DFT-PBE gives ordered Si$_{1.5}$Sn$_{0.5}$C in P3m1 ((0001) plane strained biaxially by +2.4%) an a-axis length of 3.596 angstrom, a unit-cell edge length c of 8.945 angstrom, a volumetric mass density of 3.763 g/cm^3, an average distance from each atom to its closest neighbor of 2.014 angstrom, a minimum first-shell distance around Sn of 2.239 angstrom and a longest Sn–neighbour distance in the first coordination sphere of 2.239 angstrom. DFT-PBE predicts that LaGeAlTiO$_6$ in F$\bar{4}$3m has an average volume per atom of 11.3 Å3/atom. PET-OMat-S (machine-learned potential) gives the Fe-Co-Pd compound FeCo$_2$Pd in P4mm ((110) plane strained biaxially by +2.4%) an average volume per atom of 12.5 Å3/atom. DFT-r2SCAN predicts that ordered In$_{0.75}$Ga$_{0.25}$Te$_{0.75}$Se$_{0.25}$ in Immm has a longest Te–neighbour distance in the first coordination sphere of 3.145 angstrom. DFT-PBEsol gives L12 PdCu3 in Pm-3m (+2% biaxial strain in the (001) plane, other dimensions held) an average DOS within approximately ±0.2 eV of the Fermi level of 0.387 states/eV per atom, an average Fermi velocity of 6.837 10⁵ m/s, an E(ε) − E(0) of 10.23 meV/atom and a mean biaxial stress (tension positive) of 6.680 GPa. DFT-PBEsol predicts that the lead germanide PbGe in F$\bar{4}$3m has a bulk elastic modulus of 42 GPa. GFN1-xTB (tight binding) predicts that ordered In$_{0.75}$Ga$_{0.25}$N in Pm (uniaxial strain ε = -0.8% along [010]) has an average volume per atom of 16.1 Å3/atom. SevenNet-l3i5+D3(BJ) (machine-learned potential) gives AuAsP$_2$S$_7$ in C2 an E$_f$ of -0.17 eV per atom. DFT (LDA) gives orthorhombic TlI a calculated minimum direct band gap of 1.723 eV. Experiment gives it a band gap of 2.8 eV. DFT-PBEsol gives ThCr2Si2-type BaRu$_2$As$_2$ in I4/mmm an average volume per atom of 20.7 Å3/atom. DFT-PBE predicts that ZrHf3Si4 in Pm (+1.2% biaxial strain in the (001) plane) has an a-axis length of 5.333 angstrom, a length of lattice vector b of 3.844 angstrom, a unit-cell edge length c of 6.871 angstrom, a volumetric mass density of 8.711 g/cm^3, an average distance from each atom to its closest neighbor of 2.616 angstrom and a minimum first-shell distance around Zr of 2.734 angstrom. DFT-PBEsol predicts that beta-Sn$_3$N$_4$ in P6$_3$/m has an elastic constant C$_{44}$ of 33.78 GPa.